According to HSE06 with spin-orbit coupling where it matters, at 300 K, LuPrSe3 in Pnma, no. 62 (remark: without spin-orbit coupling) has a HSE06 hole DOS mass of 0.74 m_e.
According to HSE06 with spin-orbit coupling where it matters, at 300 K, InSiS3 in R-3, no. 148 has a HSE06 hole DOS mass of 1.84 m_e.
At the HSE06 with spin-orbit coupling where it matters, at 300 K level, ordered GeTe0.75Se0.25 in P2/c, no. 13 shows a HSE06 hole DOS mass of 0.20 m_e.
According to HSE06 with spin-orbit coupling where it matters, at 300 K, SnIn2Te in I-42d, no. 122 has a HSE06 hole DOS mass of 0.61 m_e.
According to HSE06 with spin-orbit coupling where it matters, at 300 K, Ga5As3Te3 in Pmm2, no. 25 has a HSE06 hole DOS mass of 0.65 m_e.
According to HSE06 with spin-orbit coupling where it matters, at 300 K, CdAg2GeTe3Se in Cm, no. 8 has a HSE06 hole DOS mass of 0.35 m_e.
At the HSE06 with spin-orbit coupling where it matters, at 300 K level, SnBeAg2S4 in I-42m, no. 121 shows a HSE06 hole DOS mass of 1.75 m_e.
According to HSE06 with spin-orbit coupling where it matters, at 300 K, BaSc2Te4 in Pnma has a HSE06 hole DOS mass of 0.39 m_e.
At the HSE06 with spin-orbit coupling where it matters, at 300 K level, SrN6 in Fddd, no. 70 shows a HSE06 hole DOS mass of 17.63 m_e.
At the HSE06 with spin-orbit coupling where it matters, at 300 K level, In5As3Se3 in Cm, no. 8 (carriers: holes) shows a HSE06 hole DOS mass of 0.48 m_e.
At the HSE06 with spin-orbit coupling where it matters, at 300 K level, In2GeTe in I-42d, no. 122 shows a HSE06 hole DOS mass of 0.29 m_e.
At the HSE06 with spin-orbit coupling where it matters, at 300 K level, GeAs4Se8 in F-43m, no. 216 shows a HSE06 hole DOS mass of 1.57 m_e.